DFT results

KAlO2 (I-42d) by M06-SX → calculated band gap 6.19 eV
Ta2O5 (C2/m) by HSE06+BSE → energy of the lowest bright exciton 3.614 eV, refractive index at 589 nm with excitons 2.166; vs experimental value: Ta2O5 (phase not stated): refractive index 2.28 (at 400 nm)